DFT results

Within PBEsol, NaLiAg2HfS4 (space group P-42m) is found to have an aggregate shear-wave velocity V_S of 1.659 km s⁻¹ and a Debye temperature Θ_D from the average sound velocity of 192.2 K.

Within MACE-MPA-0 (machine-learned potential), Al4Ga2Sb5As (space group R3) is found to have an aggregate shear-wave velocity V_S of 2.413 km s⁻¹ and a Debye temperature Θ_D from the average sound velocity of 261.9 K.

Within r2SCAN, Pt2AlGe (space group Pmc21) is found to have an aggregate shear-wave velocity V_S of 2.223 km s⁻¹ and a Debye temperature Θ_D from the average sound velocity of 294.7 K.

In3Al2P3Sb2 (space group Imm2) was studied in MACE-MPA-0 (machine-learned potential), where its aggregate shear-wave velocity V_S equals 2.414 km s⁻¹ and its Debye temperature Θ_D from the average sound velocity equals 267.9 K.